{"formula": "β-phase Si3N4(0001) with surface group densities of 6.0 nm⁻² (NH2) and 6.0 nm⁻² (NH)", "case": "reaction N-InMe2* + NH3 + NH3 → N-InMe(NH2)* + CH4 + NH3 (co-reactant's ligand exchange; following N-H* + InMe3 → N-InMe2* + CH4; the grafted In is bonded to one N and two NH2 of the surface), in-plane supercell area 1.50 nm²", "xc": "r²SCAN+rVV10", "zero-point correction to the activation barrier (from the adsorbed state) [eV]": -0.17, "zero-point correction to the transition-state energy (relative to the separated reactants) [eV]": -0.02, "zero-point correction to the co-adsorption energy of both molecules before reaction [eV]": 0.15, "zero-point correction to the reaction energy (from the separated reactants to the separated products) [eV]": 0.00}
{"formula": "otherwise clean Si(001)-2×1 with an in-plane strain of +3.0%", "case": "reaction BH2* → BH* + H* (decomposition of an adsorbed fragment; the group's H moves to a surface Si atom that is three or more bonds from its site, and its B atom bonds to a surface Si atom that is two bonds from its site) at the two atoms of one dimer (Si-BH2 and Si-H), in-plane supercell area 2.51 nm²", "xc": "r²SCAN+rVV10", "remark": "a bare dimer is flat rather than buckled in some state; on this stretched face a flat dimer may be lower; the surface rearranged as it relaxed", "zero-point correction to the activation barrier [eV]": -0.12}
{"formula": "amorphous SiO2 with 4.1 OH per nm²", "case": "etch step (*O)SiF3 + HCOOH(g) → *OH + SiF3(OCHO)(g) (HCOOH breaking the last Si-O back bond; once the site has reacted with 2 HF), at the Si that starts bonded to F at 1.56, F at 1.57, F at 1.57 and O at 1.60 Å, whose 1.60 Å bond breaks, 1.45 nm² cell", "xc": "r²SCAN+rVV10", "remark": "one patch of a glass that a learned potential made; one site of one small amorphous model; the saddle covers only a later part of the step; the surface is metastable, as it has a lower form", "zero-point correction to the activation barrier (from the adsorbed state) [eV]": -0.03, "zero-point correction to the transition-state energy (relative to the separated reactants) [eV]": 0.02}
{"formula": "Si-monolayer-covered Ge(001)-(2×1), H-terminated except at the reaction site", "case": "reaction Cl* + H* → HCl(g) (recombinative desorption; both atoms leave one Si atom) with both atoms from the first of two neighbouring top atoms that aren't dimerised (SiH-Cl and SiH-H), in-plane supercell area 2.56 nm²", "xc": "r²SCAN+rVV10", "zero-point correction to the activation barrier [eV]": -0.11, "zero-point correction to the reaction energy (to the separated products) [eV]": -0.08}
{"formula": "H/Ge(111) at a coverage of one H on every top-layer Ge atom", "case": "etch step (*Ge)SiHF2 + H2O(g) → *GeH + SiHF2(OH)(g) (H2O breaking the last Si-Ge back bond), A_cell = 1.25 nm²", "xc": "r²SCAN+rVV10", "zero-point correction to the activation barrier (from the adsorbed state) [eV]": -0.04, "zero-point correction to the transition-state energy (relative to the separated reactants) [eV]": 0.05, "zero-point correction to the adsorption energy before reaction [eV]": 0.08, "zero-point correction to the reaction energy (from the separated reactants to the separated products) [eV]": -0.02}
{"formula": "bare InP (110) surface", "case": "reaction Si2H6(g) → SiH3* + SiH3* (dissociative adsorption; SiH3 goes to the In atom and SiH3 to the P atom) at two top atoms that surface each other across a trough (bare In and bare P), A_cell = 1.47 nm²", "xc": "r²SCAN+rVV10", "zero-point correction to the activation barrier (from the adsorbed state) [eV]": 0.00, "zero-point correction to the transition-state energy (relative to the separated reactants) [eV]": 0.02, "zero-point correction to the adsorption energy before reaction [eV]": 0.02, "zero-point correction to the reaction energy (from the separated reactants to the product) [eV]": 0.03}